DFT results

Compound, Space group, Case, Theory, Remark, Result
*MoO2I → *MoO2 + *I over Mo(110), -, -, RPBE//rev-vdW-DF2, this method puts whole depositions too far uphill; a bond is so stretched that an adsorbate may be little more than its pieces, ΔE of reaction with adsorbates at infinite separation -0.21 eV
monoclinic HfO2(001) on amorphous SiO2, -, O atom (bonded to 1 H at 0.96 Å and 2 Hf at 2.10 to 2.15 Å; bonded to the added H; 0.5 Å into the monoclinic HfO2 from the interface) at interstitial H (charge +1; 0.4 Å into the amorphous SiO2 from the interface) in a stack, HSE06 hybrid DFT, one small model of the interface, O IAO charge (ground state) -0.74 e
2H-stacked MoS2 (P63/mmc) in which tantalum substitutes for 2% of the molybdenum atoms (impurity density 3.7×10²⁰ cm⁻³), -, "layered crystal in bulk form, neutral dopant superlattice, r2SCAN+rVV10 cell parameters of the undoped host, SOC excluded", LAK on r2SCAN+rVV10 geometries, not checked against measurements, energy of the conduction valley at K relative to the band edge (undoped host) 0.038 eV; change on doping in the energy of the conduction valley at K relative to the band edge 0.004 eV
amorphous SiO2 with an areal OH density of 4.1 groups/nm², -, "reaction O-SiH2(NEt2)* → O-SiH2(NHEt)* + CH2=CH2 (alkene elimination; following O-H* + SiH2(NEt2)2 → O-SiH2(NEt2)* + HNEt2; the grafted Si is bonded to one O of the surface), 1.45 nm² supercell", rev-vdW-DF2//r2SCAN+rVV10, not checked against measurements; one patch of a glass that a learned potential made, "Ea 1.82 eV; Ea,rev (from adsorbed products) 0.89 eV"
amorphous ternary oxide containing indium and zinc in a mole ratio of 1 to 5, -, "In atom (neighbours O at 2.13, 2.15, 2.17, 2.18, 2.19 and 2.22 Å; nearest metal Zn at 2.86 Å; 4.42 Å from the defect) at interstitial H (charge 0; as H on metal; nearest metals Zn at 1.8 Å, In at 2.0 Å, Zn at 2.8 Å, Zn at 2.9 Å and Zn at 3.0 Å)", LAK on r2SCAN geometries, a learned potential made the glass; the structure isn't a minimum in HSE06; this form is never the stable one in HSE06, s-channel spin population in the atom's projector augmented-wave sphere -0.001 electrons; α minus β p-electron population in the atom's PAW sphere 0.000 electrons; d contribution to the atomic spin moment inside the PAW sphere 0.001 electrons
amorphous indium gallium zinc oxide with an atomic ratio of In:Ga:Zn = 1:1:4, -, "O atom (bonded to 4 Zn; 3.77 Å from the defect) at an O vacancy holding two H (charge +2; as one H on metal and a hydroxyl; the missing O was bonded to 1 Ga and 2 Zn; nearest metals Ga at 1.8 Å, Zn at 1.9 Å, Zn at 2.9 Å, Ga at 3.3 Å and Zn at 3.4 Å)", LAK on r2SCAN geometries, such values missed their lab check; a learned potential made the glass, ¹⁷O quadrupole coupling constant (C_Q) 4.26 MHz
amorphous Al2O3 with 7.2 OH per nm², -, surface Al atom (bonded to 5 O; 3.2 Å below the surface's top heavy atom; one of 3 alike), r2SCAN on r2SCAN+rVV10 geometries, "one small patch, and a learned potential made the glass; the surface is metastable, as it has a lower form", "atoms-in-molecules (AIM) charge on Al in the ground state 2.49 e; QTAIM charge of Al in the presence of the core hole, including the hole's charge 2.94 e; range of initial-state Al 2p3/2 core-level shifts among like atoms (max − min) 0.17 eV"
polar o-phase of HfO2 (Pca2₁), -, unstrained, HSE06 on r2SCAN+rVV10 geometries, -, calculated energy band gap 6.14 eV
Al, Fm-3m, "pair of substitutional manganese (replacing aluminum) and interstitial oxygen atoms, 4.35 Å pair in a 108-site cell, 1 host atom common to both first shells, O–Al coordination number 4", r2SCAN meta-GGA, -, local magnetic moment on Mn 3.28 Bohr magnetons; local magnetic moment on O 0.00 Bohr magnetons
bare TiN(100), -, "reaction [C5H7O2]* + Zr(NMe2)4 → NMe2* + [C5H7O2]Zr(NMe2)3* (Zr(NMe2)4 = tetrakis(dimethylamido)zirconium) at a full inhibitor layer of acetylacetone (enol) (bound by Hacac → C5H7O2* + ½ H2; 3.4 per nm²), less one molecule per cell,, 1.78 nm² cell", rev-vdW-DF2//r2SCAN+rVV10, not checked against measurements, apparent activation energy relative to the separated reactants 1.15 eV; activation barrier from the adsorbed state 1.63 eV
wurtzite ZnO with Li on 4.17% of the cation sites and Y on 4.17% of the cation sites, -, "stress-free, one quasi-random Zn44Li2Y2O48 cell", r2SCAN+rVV10, -, cell volume normalized per cation site 23.68 Å3; c/a ratio 1.596; mean wurtzite u value 0.3827
reaction Al(iPr-amd)I* → AlI* + iPr-amd* on Al/Ni-terminated NiAl(110), -, "iPr-amd: N,N'-diisopropylacetamidinate", RPBE//rev-vdW-DF2, "a bond is so stretched that an adsorbate may be little more than its pieces; the saddle has no imaginary mode on a rigid slab; the barrier may be far too high, as the path may not begin at the reactant's lowest pose; DFT didn't follow the whole path", "forward barrier Ea,fwd, referenced to the adsorbed reactant 1.57 eV"
an isolated pair of neutral Ni and Zn atoms, -, "lowest electronic state found, spin-unrestricted", scalar-relativistic MP2, unlike r2SCAN's, net number of unpaired spins at a separation of 0.8 Å 4; net number of unpaired spins at a separation of 1.2 Å 2; net number of unpaired spins at a separation of 1.8 Å 0.00; net number of unpaired spins at a separation of 2 Å 0.00; net number of unpaired spins at a separation of 2.2 Å 0.00
the reaction AlH3(N(CH3)3)* → AlH2(N(CH3)3)* + H* on Al-terminated θ-CuAl2(001) precovered with 2.2 acac per nm², -, "1.83 nm² cell, acac: acetylacetonate", RPBE//rev-vdW-DF2, "the surface itself rearranges; the layer rearranges into a higher form than its reference, and a lower one may exist; the layer has a lower arrangement that the search missed; the barrier may be too high, as the path starts above the reactants' lowest state; the reactant is unbound in this method, so this means little", "forward barrier Ea,fwd, referenced to the adsorbed reactant 0.64 eV"
"K–Mo pair (neutral atoms, isolated)", -, "lowest-energy state found, with respect to the isolated atoms", scalar-relativistic Hartree-Fock, not checked against measurements, two-body interaction energy at 1.2 Å separation 61.36 eV; two-body interaction energy at 1.3 Å separation 43.30 eV; two-body interaction energy at 1.4 Å separation 30.86 eV; two-body interaction energy at 1.5 Å separation 22.02 eV; two-body interaction energy at 1.6 Å separation 15.91 eV; two-body interaction energy at 1.8 Å separation 8.709 eV
the gas-phase dissociative ionization e⁻ + MgH(OH) → Mg(OH) + H⁺ + 2 e⁻, -, -, B2GP-PLYP-D3(BJ)//ωB97X-D3(BJ), not checked against measurements, 0 K thermochemical threshold energy 16.43 eV
diamond-cubic Ge, Fd-3m, F on Ge's site, HSE06 hybrid DFT, -, "shortest F–Ge bond length, q = -2 1.83 Å; fluorine displacement from the lattice site in the -2 charge state 1.38 Å; shortest F–Ge bond length, q = -3 1.84 Å; fluorine displacement from the lattice site in the -3 charge state 1.41 Å"
RhCl(PF3)2* + Al(CH3)2* → Al(CH3)2Cl* + Rh(PF3)2* on RhAl(110) (Al/Rh termination), -, -, harmonic transition-state theory on optB88-vdW//rev-vdW-DF2, "the same calculation in rev-vdW-DF2 missed its lab check on barriers; only an estimate, as no saddle converged", "300 °C reverse rate constant per site at unit coverages, log10(k/s⁻¹) 5.2"
H-covered Si(100)-(2×1) at 1 ML (one H per dimer atom), -, "reaction Si-H* + SiMe3(NMe2) → Si-SiMe3* + HNMe2 (ligand exchange on a hydrogen-ended surface), 1.18 nm² supercell", ωB97M-V//r2SCAN+rVV10, not checked against measurements, "pre-reaction adsorption energy, negative when bound -0.52 eV; reaction energy from separated reactants to separated products 0.10 eV; energy of the adsorbed products relative to the separated reactants, before desorption -0.23 eV; product desorption energy 0.33 eV"
clean Rh(111), -, "adsorbed atomic Cl, coverage 1.01 × 10¹⁴ cm⁻²", r2SCAN on r2SCAN+rVV10 geometries, -, work function with the adsorbate present 5.13 eV
LiAl3, Pm-3m, "hop of a host Li atom into an adjacent Li vacancy, d = 4 Å, Δ(x, y, z) = (1, 0, 0) in fractional coordinates", PBEsol + a wind-force scattering model, the same calculation in r2SCAN missed its lab check; the calculated sign isn't robust, "wind effective valence times resistivity, K, with the current parallel to the atomic jump (negative sign for a wind force along the electron flow) -18 μΩ cm"
gaseous Zr(OMe)3(SMe), -, name: (methanethiolato)trimethoxozirconium, ωB97X-D3(BJ), -, Hirshfeld charge q(Zr) 0.75 e; charge on each OCH3 ligand (Hirshfeld) -0.18 e; Hirshfeld charge on the methanethiolato ligand -0.17 e
electron-impact fragmentation of WO2S gas into the cation WO2⁺ and the atomic anion S⁻, -, -, PBE0-D3(BJ)//ωB97X-D3(BJ), not checked against measurements, 0 K thermochemical threshold energy 11.14 eV
amorphous In-Ga oxide (In:Ga = 1:2), -, "O atom (bonded to 2 In and 1 Ga; 3.50 Å from the defect) at interstitial H (charge +1; as a hydroxyl; nearest metals Ga at 2.5 Å, In at 2.6 Å, In at 2.6 Å, In at 2.9 Å and In at 2.9 Å)", r2SCAN meta-GGA, such values missed their lab check; a learned potential made the glass; includes a lasting rearrangement of the glass, ¹⁷O quadrupole coupling constant (C_Q) 5.27 MHz; ηQ 0.42
clean W(110), -, "ordered monolayer of the phosphonic acid C4H11O3P (R-PO(OH)2 → RPO3* + H2, R = butyl), 1-molecule cell, 4.72 molecules/nm²", BEEF-vdW on rev-vdW-DF2 geometries, not checked against measurements, "ΔE_rxn per molecule (vs uncoated surface + gas, negative if favourable) -3.15 eV; work function of the unfunctionalized surface 5.07 eV"
ZnSe, -, "H-H pair (H_i–H_i), lowest formation energy configuration for each q", r2SCAN meta-GGA, the pair may not be bound; not checked against measurements, "ΔV_rel (q = +2, EF = EV) 32.5 Å3; relaxation volume (charge state +2, electron reservoir at the CBM) 53.5 Å3; minimum dE_f/dε over defect orientations for biaxial tensile strain in the (001) plane, q = +2, EF at the VBM -119 meV/%; maximum dE_f/dε over defect orientations for biaxial tensile strain in the (001) plane, q = +2, EF at the VBM -92 meV/%; rate of change of the formation energy with uniaxial-stress tensile strain along [110], q = +2, Fermi energy at the valence band edge, lowest value over orientations -77 meV/%; max ∂E_form/∂ε for [110] uniaxial stress, tension positive, maximum taken over orientations, charge state q = +2, εF = VBM -42 meV/%"
4H-SiC, P63mc, "N-O pair (N_i–O_i), 4H polytype, charge +2, spin 1/2, about Cs symmetry, nucleus: N with 2 C at 1.39 to 1.43 Å and 1 Si at 1.68 Å, part of the defect and with the most spin", HSE06 hybrid DFT, -, ¹⁴N HFC principal value Aii (lowest in magnitude) -1.91 MHz; principal component of A(¹⁴N) with the second-largest magnitude -2.08 MHz; ¹⁴N hyperfine A-tensor eigenvalue with the largest absolute value 60.9 MHz; core contribution to A_iso(¹⁴N) -21.2 MHz
an isolated pair of neutral Ar and Kr atoms, -, "lowest electronic state found, relative to the separate atoms", scalar-relativistic CCSD(T), the same calculation in r2SCAN missed its lab check on noble gases' repulsion below 80 eV, two-body interaction energy at 2.6 Å separation 0.840 eV; two-body interaction energy at 2.8 Å separation 0.395 eV; two-body interaction energy at 3 Å separation 0.173 eV; two-body interaction energy at 3.25 Å separation 0.050 eV; two-body interaction energy at 3.5 Å separation 0.005 eV
(001)-oriented polar orthorhombic Hf0.5Zr0.5O2 (space group Pca2_1) between short-circuited (110)-oriented tungsten electrodes, -, "8 cation layers thick, ordered alloy, bcc W strained to match the film, abrupt single-domain model, polarization referenced to cubic fluorite, top interface with all outermost cations replaced by Y and 1/2 O removed per outermost cation, polarization pointing toward that interface", LDA on r2SCAN+rVV10 geometries, not checked against measurements, out-of-plane internal field E_int in the film (positive if parallel to the polarization) -2.1 MV/cm
one Xe atom + pristine monolayer graphene (free-standing), -, -, HSE06-D3(BJ) on r2SCAN+rVV10 geometries, r2SCAN+rVV10 missed its lab check on the few such cases measured, adsorption energy E_ads in the physisorbed state (negative when bound) -0.196 eV
gas-phase reaction Ti(nBu)(NMe2)3 → Ti(NMe2)3 + nBu, -, -, r2SCAN-D4//PBE0-D3(BJ), -, ΔH_diss(298 K) of the bond 247.9 kJ/mol
*CH3CH2CHC → *CH3CHCHC + *H over Ru(10-11), -, -, harmonic transition-state theory on r2SCAN+rVV10//rev-vdW-DF2, the same calculation in rev-vdW-DF2 missed its lab check on barriers, "log10 of the forward rate coefficient in s⁻¹ at 200 °C 12.2; log10 of the forward rate coefficient in s⁻¹ at 300 °C 12.3; log10 of the forward rate coefficient in s⁻¹ at 400 °C 12.4; 300 °C reverse rate constant per site at unit coverages, log10(k/s⁻¹) 6.2"